{"compound": "Y2Ni5Pt5", "space_group": "Pmmm", "method": "r²SCAN", "magnitude of the Ni spin magnetic moment with spin-orbit coupling [μ_B]": 0.69, "magnitude of the Pt spin magnetic moment with spin-orbit coupling [μ_B]": 0.15, "total spin magnetic moment with spin-orbit coupling [μB per formula unit]": 3.69}